{"formula": "LiHf4InC2", "sg": "P-6m2, no. 187", "xc": "DFT-HSE06", "remark": "doubtful: it includes the strain energy of another functional's geometry", "enthalpy of formation [eV atom⁻¹]": -0.6}
{"formula": "HfTaB4", "sg": "Immm, no. 71", "xc": "r²SCAN+D3(BJ)-ATM+SOC", "enthalpy of formation [eV atom⁻¹]": -0.9}
{"formula": "SrAuGe3", "sg": "I4mm, no. 107", "xc": "DFT-r2SCAN", "enthalpy of formation [eV atom⁻¹]": -0.4}
{"formula": "In3GaAl2N6", "sg": "P3m1", "xc": "DFT (LDA)", "enthalpy of formation [eV atom⁻¹]": -0.7}
{"formula": "V3Au2", "sg": "I4/mmm, no. 139", "xc": "DFT (LDA)", "remark": "doubtful: it includes the strain energy of another functional's geometry", "enthalpy of formation [eV atom⁻¹]": -0.1}
{"formula": "Os3As2", "sg": "P-3m1, no. 164", "xc": "DFT-HSE06", "enthalpy of formation [eV atom⁻¹]": 0.4}
{"formula": "TiRuNiAl", "sg": "F-43m, no. 216", "xc": "DFT (LDA)", "enthalpy of formation [eV atom⁻¹]": -0.7}
{"formula": "LaMg2Si2", "sg": "I4/mmm, no. 139", "xc": "SevenNet-l3i5 (machine-learned potential)", "enthalpy of formation [eV atom⁻¹]": -0.5}
{"formula": "BaZrS3", "sg": "C2/m, no. 12", "xc": "rev-vdW-DF2", "enthalpy of formation [eV atom⁻¹]": -2.0}
{"formula": "Cs5AgI4", "sg": "I4/mmm, no. 139", "xc": "PBEsol+D3(BJ)", "enthalpy of formation [eV atom⁻¹]": -1.4}
{"formula": "Co4NiPd3Si4", "sg": "I-42m", "xc": "PET-OMat-S (machine-learned potential)", "enthalpy of formation [eV atom⁻¹]": -0.2}
{"formula": "KIn4I5", "sg": "I4/m, no. 87", "xc": "DFT-PBEsol", "enthalpy of formation [eV atom⁻¹]": -0.8}
{"formula": "Nb4TaTi3Si4", "sg": "C2/m, no. 12", "xc": "OFR2", "remark": "doubtful: it includes the strain energy of another functional's geometry", "enthalpy of formation [eV atom⁻¹]": -0.6}
{"formula": "PbSTe", "sg": "P6_3mc, no. 186", "xc": "DFT-HSE06", "remark": "doubtful: it includes the strain energy of another functional's geometry", "enthalpy of formation [eV atom⁻¹]": 0.1}
{"formula": "Nb2VMn3", "sg": "P4/mmm", "xc": "SOGGA", "enthalpy of formation [eV atom⁻¹]": -0.2}
{"formula": "CsTlIn2Br4", "sg": "P2/m, no. 10", "xc": "BLYP", "enthalpy of formation [eV atom⁻¹]": -1.2}
{"formula": "SrSn5Te6", "sg": "C2/m, no. 12", "xc": "SCAN+rVV10", "remark": "doubtful: it includes the strain energy of another functional's geometry", "enthalpy of formation [eV atom⁻¹]": -0.5}
{"formula": "ScMgLa2", "sg": "Pmm2, no. 25", "xc": "DFT-r2SCAN", "enthalpy of formation [eV atom⁻¹]": 0.0}
{"formula": "GaAl3N3As", "sg": "Pm", "xc": "PET-OMAD-S (machine-learned potential)", "enthalpy of formation [eV atom⁻¹]": -0.7}
{"formula": "ordered MgSe0.5Te0.5", "sg": "P3m1, no. 156", "xc": "MACE-MPA-0+D3(BJ) (machine-learned potential)", "enthalpy of formation [eV atom⁻¹]": -1.0}
{"formula": "Mo4GaC2As", "sg": "P-6m2, no. 187", "xc": "PET-OMAD-S (machine-learned potential)", "enthalpy of formation [eV atom⁻¹]": -0.2}
{"formula": "ZnTl2SnAs4", "sg": "I-42m, no. 121", "xc": "DFT (LDA)", "remark": "doubtful: it includes the strain energy of another functional's geometry", "enthalpy of formation [eV atom⁻¹]": 0.0}
{"formula": "K2Ti2F4BrCl3", "sg": "I4mm", "xc": "DFT-r2SCAN", "enthalpy of formation [eV atom⁻¹]": -2.8}
{"formula": "Au3ZnAl2", "sg": "P4/mmm, no. 123", "xc": "MACE-MPA-0 (machine-learned potential)", "enthalpy of formation [eV atom⁻¹]": -0.3}